First-principles data

PdMgLa$_{4}$ (F-43m, #216) by DFT-r2SCAN -> average QTAIM atomic volume of La 32.3 Å3, average QTAIM atomic volume of Mg 30.9 Å3, average QTAIM atomic volume of Pd 31.8 Å3
Zr$_{5}$GeSb$_{2}$ (I4/mcm, #140) by DFT-r2SCAN -> formation energy per atom -0.84 eV per atom
MnBiPbO$_{6}$ (P-31c, #163) by DFT-r2SCAN -> magnitude of the O quadrupole coupling constant 6.93 MHz, frequency of the uppermost O NQR line 2.05 MHz
InVTiC (P6$_{3}$mc, #186) by DFT-r2SCAN -> logarithmic derivative of the magnetic moment with respect to volume 3.58, bulk modulus (K) 140 GPa
monoclinic Mg-Sn-Bi compound Mg4SnBi (C2/c, #15) by DFT-r2SCAN -> L* 81, CIE a* -4, CIELAB b* -2, C*$_{ab}$ 5
PdFe$_{2}$I$_{8}$ (C2/m, #12) by r²SCAN+U+rVV10 -> effective hole mass along a direction tilted 39° from the c axis 1.5 m_0, b-axis hole effective mass 5.7 m_0, hole effective mass at 39° from the a* axis 17 m_0
Ir$_{2}$Mg$_{3}$Sr$_{4}$ (C2/m, #12) by DFT-r2SCAN -> interband imaginary permittivity ε″ at 3 eV 7.6, interband imaginary permittivity ε″ at 5 eV 3.1
V$_{4}$SrCs$_{2}$O$_{12}$ (P4/mmm, #123) by DFT-r2SCAN -> modulus of rigidity (G) 24.9 GPa, Young's modulus 64.6 GPa, Poisson's ratio σ 0.30, density ρ 3.53 g/cm^3, bulk modulus (K) 52.7 GPa, elastic anisotropy (universal index) 0.13